DFT results

With r2SCAN+rVV10, we obtain for Ba3Ge2Bi3 (space group C2/m) an electrons per atom (filled shells, Ba 5p) of 6.0, a band centre from the Fermi level (filled shells, Ba 5p) of -13.87 eV, an electrons per atom (filled shells, Ge 4s) of 1.6, a band centre from the Fermi level (filled shells, Ge 4s) of -8.09 eV, an electrons per atom (filled shells, Ge 4p) of 3.1 and an electrons per atom (filled shells, Bi 6s) of 1.8.
With DFT-r2SCAN, we obtain for Ca₄PdPt₃ intermetallic (space group P4/mmm) an interband ε2 (0.5 eV) of 63, an interband ε2 (0.75 eV) of 49, an interband ε2 (1 eV) of 55, an interband ε2 (1.25 eV) of 53, an interband ε2 (1.5 eV) of 30 and an interband ε2 (2 eV) of 12.